DFT results

optB88-vdW on rev-vdW-DF2 geometries run on clean wurtzite ZnO(10-10) slab, ordered monolayer of C6H6O (R-OH → RO* + H*, R = phenyl, H* on a surface anion), grafting density 2.98 molecules/nm², 1 per simulation cell (remark: not checked against measurements) finished: average reaction energy per adsorbate (uncoated surface and gas as reference, negative = favourable) = -2.34 eV
BEEF-vdW on rev-vdW-DF2 geometries run on bare Al(111), ordered monolayer of the alcohol C10H5F17O (R-OH → RO* + ½ H2, R = 1H,1H,2H,2H-perfluorodecyl), 2.42 molecules per nm², 1 per cell (remark: not checked against measurements; a thicker slab binds a little more weakly) finished: average reaction energy per adsorbate (uncoated surface and gas as reference, negative = favourable) = -1.83 eV
r2SCAN+rVV10 on rev-vdW-DF2 geometries run on clean AlN(10-10), ordered monolayer of the phosphonic acid C12H27O3P (R-PO(OH)2 → RPO3H* + H*, R = dodecyl, H* on a surface anion), grafting density 3.24 molecules/nm², 1 per simulation cell (remark: not checked against measurements; protons moved, so the layer isn't quite the equation's product) finished: average reaction energy per adsorbate (uncoated surface and gas as reference, negative = favourable) = -7.80 eV
BEEF-vdW on rev-vdW-DF2 geometries run on clean TiN(100), ordered monolayer of the thiol C11H25NS (R-SH → RS* + ½ H2, R = 11-aminoundecyl), grafting density 4.48 molecules/nm², 2 per simulation cell (remark: not checked against measurements) finished: average reaction energy per adsorbate (uncoated surface and gas as reference, negative = favourable) = -1.72 eV, φ (uncoated substrate) = 3.14 eV
r2SCAN+rVV10 on rev-vdW-DF2 geometries run on bare SnO2(110) in the rutile structure, ordered monolayer of the thiol C6H5F9S (R-SH → RS* + H*, R = 1H,1H,2H,2H-perfluorohexyl, H* on a surface anion), grafting density 1.86 molecules/nm², 2 per simulation cell (remark: not checked against measurements; sensitive to the slab's thickness) finished: average reaction energy per adsorbate (uncoated surface and gas as reference, negative = favourable) = -2.68 eV
optB88-vdW on rev-vdW-DF2 geometries run on bare tetragonal SrTiO3(001), SrO-ended, ordered monolayer of the phosphonic acid C12H27O3P (R-PO(OH)2 → RPO3H* + H*, R = dodecyl, H* on a surface anion), 2.2 molecules per nm², 2 per cell (remark: not checked against measurements; protons moved, so the layer isn't quite the equation's product; includes a rearrangement of the surface) finished: average reaction energy per adsorbate (uncoated surface and gas as reference, negative = favourable) = -4.71 eV
optB88-vdW on rev-vdW-DF2 geometries run on adsorbate-free Pt(111) surface, ordered monolayer of the alcohol C10H5F17O (R-OH → RO* + ½ H2, R = 1H,1H,2H,2H-perfluorodecyl), grafting density 3.75 molecules/nm², 1 per simulation cell (remark: not checked against measurements) finished: average reaction energy per adsorbate (uncoated surface and gas as reference, negative = favourable) = -0.71 eV
rev-vdW-DF2 run on bare Ir(111), ordered monolayer of the thiol C6HF5S (R-SH → RS* + ½ H2, R = pentafluorophenyl), 2.62 molecules per nm², 1 per cell (remark: not checked against measurements; a thicker slab probably binds a little more strongly; a ring has leant over, and binds through its carbons) finished: average reaction energy per adsorbate (uncoated surface and gas as reference, negative = favourable) = -2.15 eV, monolayer formation energy per unit area from the uncoated surface and the gas (negative if favourable) = -5.6 eV/nm²
optB88-vdW on rev-vdW-DF2 geometries run on adsorbate-free Ni(111) surface, ordered monolayer of the sulfonic acid C8H18O3S (R-SO3H → RSO3* + ½ H2, R = octyl), grafting density 4.81 molecules/nm², 1 per simulation cell (remark: not checked against measurements) finished: average reaction energy per adsorbate (uncoated surface and gas as reference, negative = favourable) = -2.09 eV
BEEF-vdW on rev-vdW-DF2 geometries run on clean alpha-Al2O3 (0001), ordered monolayer of the carboxylic acid C12H25NO2 (R-COOH → RCOO* + H*, R = 11-aminoundecyl, H* on a surface anion), grafting density 2.56 molecules/nm², 1 per simulation cell (remark: not checked against measurements) finished: average reaction energy per adsorbate (uncoated surface and gas as reference, negative = favourable) = -2.88 eV
rev-vdW-DF2 run on adsorbate-free Co(0001) surface, ordered monolayer of the carboxylic acid C12H22O2 (R-COOH → RCOO* + ½ H2, R = undec-10-enyl), grafting density 4.76 molecules/nm², 1 per simulation cell (remark: not checked against measurements) finished: average reaction energy per adsorbate (uncoated surface and gas as reference, negative = favourable) = -1.87 eV, monolayer formation energy per unit area from the uncoated surface and the gas (negative if favourable) = -8.9 eV/nm², φ (uncoated substrate) = 5.23 eV
rev-vdW-DF2 run on adsorbate-free Ta(110) surface, ordered monolayer of the sulfonic acid C6H6O3S (R-SO3H → RSO3* + ½ H2, R = phenyl), grafting density 5.21 molecules/nm², 2 per simulation cell (remark: not checked against measurements; a packing with broken molecules is lower, so the layer may not last) finished: average reaction energy per adsorbate (uncoated surface and gas as reference, negative = favourable) = -2.35 eV, monolayer formation energy per unit area from the uncoated surface and the gas (negative if favourable) = -12.3 eV/nm²
optB88-vdW on rev-vdW-DF2 geometries run on clean GaN(10-10), ordered monolayer of the phosphonic acid C18H39O3P (R-PO(OH)2 → RPO3H* + H*, R = octadecyl, H* on a surface anion), grafting density 3.04 molecules/nm², 1 per simulation cell (remark: not checked against measurements; protons moved, so the layer isn't quite the equation's product) finished: average reaction energy per adsorbate (uncoated surface and gas as reference, negative = favourable) = -7.26 eV
rev-vdW-DF2 run on adsorbate-free Au(111) surface, ordered monolayer of the thiol C11H24OS (R-SH → RS* + ½ H2, R = 11-hydroxyundecyl), grafting density 3.92 molecules/nm², 2 per simulation cell (remark: not checked against measurements; without the metal adatoms that real thiolates bind; without the herringbone reconstruction) finished: average reaction energy per adsorbate (uncoated surface and gas as reference, negative = favourable) = -1.47 eV, monolayer formation energy per unit area from the uncoated surface and the gas (negative if favourable) = -5.8 eV/nm²
optB88-vdW on rev-vdW-DF2 geometries run on bare RuAl(110), ordered monolayer of the carboxylic acid C12H24O3 (R-COOH → RCOO* + ½ H2, R = 11-hydroxyundecyl), 3.99 molecules per nm², 1 per cell (remark: not checked against measurements; r2SCAN+rVV10's magnetism here may be an artefact) finished: average reaction energy per adsorbate (uncoated surface and gas as reference, negative = favourable) = -2.68 eV
rev-vdW-DF2 run on bare θ-TaN(0001), ending in Ta, ordered monolayer of the amine C4H11N (R-NH2 → RNH2*, R = butyl), 5.38 molecules per nm², 2 per cell (remark: not checked against measurements; the uncoated surface has a lower, rebuilt form) finished: average reaction energy per adsorbate (uncoated surface and gas as reference, negative = favourable) = -1.29 eV, monolayer formation energy per unit area from the uncoated surface and the gas (negative if favourable) = -6.9 eV/nm²
rev-vdW-DF2 run on (001) face of bare monoclinic ZrO2, ordered monolayer of the carboxylic acid C13H26O2 (R-COOH → RCOO* + H*, R = dodecyl, H* on a surface anion), grafting density 3.73 molecules/nm², 1 per simulation cell (remark: not checked against measurements; the surface may rebuild to a lower form; includes a rearrangement of the surface) finished: average reaction energy per adsorbate (uncoated surface and gas as reference, negative = favourable) = -3.14 eV, monolayer formation energy per unit area from the uncoated surface and the gas (negative if favourable) = -11.7 eV/nm²
r2SCAN+rVV10 on rev-vdW-DF2 geometries run on clean TiC(100), ordered monolayer of the carboxylic acid C7H6O2 (R-COOH → RCOO* + ½ H2, R = phenyl), grafting density 3.57 molecules/nm², 1 per simulation cell (remark: not checked against measurements) finished: average reaction energy per adsorbate (uncoated surface and gas as reference, negative = favourable) = -1.38 eV, φ (uncoated substrate) = 4.56 eV
BEEF-vdW on rev-vdW-DF2 geometries run on adsorbate-free Ru(10-10) surface, ordered monolayer of the thiol C4H10S (R-SH → RS* + ½ H2, R = butyl), grafting density 3.49 molecules/nm², 2 per simulation cell (remark: not checked against measurements) finished: average reaction energy per adsorbate (uncoated surface and gas as reference, negative = favourable) = -2.09 eV, φ (uncoated substrate) = 4.95 eV
rev-vdW-DF2 run on bare β-Ga2O3(010), ordered monolayer of the sulfonic acid C6H6O3S (R-SO3H → RSO3* + H*, R = phenyl, H* on a surface anion), 1.46 molecules per nm², 1 per cell (remark: not checked against measurements; the uncoated surface has a lower, rebuilt form) finished: average reaction energy per adsorbate (uncoated surface and gas as reference, negative = favourable) = -3.68 eV, monolayer formation energy per unit area from the uncoated surface and the gas (negative if favourable) = -5.4 eV/nm²